Calculated properties

formula, symmetry, case, functional, remark, NQCC of ¹¹⁵In [MHz], N↑ − N↓ in the atom's Voronoi cell [electrons]
monoclinic InGaZnO4, No. 10, "Sn-for-In substitution complexed with a Ga vacancy defect (SnIn–VGa), Ga and Zn ordered in rows, charge -1, spin 1/2, on the In site with 6 O at a mean 2.19 Å, about C1 symmetry, nucleus: In with 6 O at 2.13 to 2.31 Å, 4.82 Å from the atom with the most spin", DD-PBE0 on HSE06 geometries, -, 218, 0.000
bixbyite In2O3, Ia-3, "Mg on In's site, charge 0, spin 1/2, on the In site with 6 O at a mean 2.19 Å, about C2 symmetry, nucleus: In with 6 O at 2.17 to 2.23 Å, 4.74 Å from the atom with the most spin, mean of 2 alike", r²SCAN on HSE06 geometries, "a lower, rearranged state exists", 147, 0.000